Simulation summary

compound & space group & case & functional & remark & defect–defect interaction energy (negative if attractive) [eV] \\
\hline
BeSe8 & P1 & middle pair & HSE12s & doubtful: it includes the strain energy of another functional's geometry & -1.509 \\
monoclinic Mg$_{2}$NS$_{5}$Zn$_{4}$ & Pc, no. 7 & well-separated dopants & HSE06 & doubtful: it includes the strain energy of another functional's geometry & -0.262 \\
triclinic As$_{2}$Bi$_{6}$S$_{11}$Sb & P1, no. 1 & near pair & PBEsol & doubtful: the cells may differ in a second way, such as a distortion that only some of them made, so their differences needn't come from the stated change & -1.902 \\
monoclinic scandium tungsten silicide Sc$_{6}$WSi$_{7}$ & C2/c, no. 15 & well-separated dopants & r2SCAN & - & -0.150 \\
Mg5SbZn3S9 & P1 & far pair & LDA & doubtful: it includes the strain energy of another functional's geometry & -0.245 \\
Cu4Zn2Sn2CSe7 & Cm & middle pair & WC & doubtful: it includes the strain energy of another functional's geometry & 0.128 \\
Zr7TaAu2C4As2 & Cm & close pair & HISS & doubtful: it includes the strain energy of another functional's geometry & -0.012 \\
orthorhombic Pt-Na-Ni compound Pt$_{4}$NaNi$_{11}$ & Ama2, no. 40 & well-separated dopants & SevenNet-l3i5 (machine-learned potential) & - & 0.005 \\
triclinic ClMo$_{3}$S$_{7}$Zr & P1, no. 1 & well-separated dopants & r2SCAN & doubtful: it includes the strain energy of another functional's geometry & 1.704 \\
Pd7SeTe8 & C2/m & middle pair & r2SCAN & doubtful: the cell, or its vacuum, may be too small for this result & -0.359 \\
monoclinic Ga$_{3}$In$_{9}$SbSe$_{11}$ & Cm, no. 8 & near pair & rVV10 & doubtful: the reference from which the result counts may be unsound & -0.104 \\
triclinic Ca-Cu-Al-Pb compound CaCu$_{4}$Al$_{7}$Pb & P1, no. 1 & well-separated dopants & r2SCAN & doubtful: the reference from which the result counts may be unsound & 0.132 \\